Hf₁₈Ti₁₉Si₁₇ in R3m by r2SCAN meta-GGA => mass per unit volume 8.20 g/cm^3, ΔE vs. competing phases 24 meV/atom, E_coh per atom 5.97 eV per atom, density of states at the Fermi level 0.53 per eV per atom
Ba₂Ac₆N₇ in R-3m by r2SCAN meta-GGA => mass per unit volume 8.02 g/cm^3, ΔE vs. competing phases 0 meV/atom, E_coh per atom 5.07 eV per atom, density of states at the Fermi level 0.13 per eV per atom
LiHg10Zn6RuO18 in P1 by r2SCAN meta-GGA => mass per unit volume 8.09 g/cm^3, ΔE vs. competing phases 138 meV/atom, E_coh per atom 2.83 eV per atom
La2Pt8As in Amm2 by r2SCAN meta-GGA => mass per unit volume 15.17 g/cm^3, ΔE vs. competing phases -32 meV/atom, E_coh per atom 6.04 eV per atom, density of states at the Fermi level 0.41 per eV per atom
Nb₁₂SnSi₅C₆ in P-62m by r2SCAN meta-GGA => mass per unit volume 7.02 g/cm^3, ΔE vs. competing phases 94 meV/atom, E_coh per atom 6.80 eV per atom, density of states at the Fermi level 0.35 per eV per atom
Ce₂ThO₆ in Immm by r2SCAN meta-GGA => mass per unit volume 8.12 g/cm^3, ΔE vs. competing phases 7 meV/atom, E_coh per atom 7.31 eV per atom
c-Zr₃N₄ in I-43d by r2SCAN meta-GGA => mass per unit volume 7.04 g/cm^3, ΔE vs. competing phases 61 meV/atom, E_coh per atom 6.91 eV per atom [experimental value: density = 7.15 g/cm³ (cubic (c-Zr3N4))]
calcite-type AlBO₃ in R-3c by r2SCAN meta-GGA => mass per unit volume 3.60 g/cm^3, ΔE vs. competing phases 1 meV/atom, E_coh per atom 6.62 eV per atom
Cu3SiTe4 in I-42m by HSEsol => mass per unit volume 6.06 g/cm^3
Ti₄Al₃Si in P4/mmm by r2SCAN meta-GGA => mass per unit volume 4.02 g/cm^3, ΔE vs. competing phases 84 meV/atom, E_coh per atom 4.75 eV per atom, density of states at the Fermi level 0.67 per eV per atom
Ca₄V₂O₉ in P2₁/c by r²SCAN+U => mass per unit volume 3.16 g/cm^3, ΔE vs. competing phases 43 meV/atom
Th₂Ta in I4/mcm by r2SCAN meta-GGA => mass per unit volume 12.65 g/cm^3, ΔE vs. competing phases 290 meV/atom, E_coh per atom 6.33 eV per atom, density of states at the Fermi level 1.30 per eV per atom
Na4CuAgSb2 in Pmma by r²SCAN+rVV10 => mass per unit volume 4.24 g/cm^3, ΔE vs. competing phases 23 meV/atom, E_coh per atom 2.56 eV per atom
raspite-type PbWO₄ by r2SCAN meta-GGA => mass per unit volume 8.31 g/cm^3, ΔE vs. competing phases -62 meV/atom, E_coh per atom 5.77 eV per atom [experimental value: density = 8.52 g/cm³ (monoclinic)]
LiSrAs in Pnma by r²SCAN+rVV10 => mass per unit volume 4.10 g/cm^3, ΔE vs. competing phases -68 meV/atom, E_coh per atom 3.43 eV per atom
Li₅BiMgSn₅O₁₆ in C222₁ by r2SCAN meta-GGA => mass per unit volume 5.56 g/cm^3, ΔE vs. competing phases 11 meV/atom, E_coh per atom 4.56 eV per atom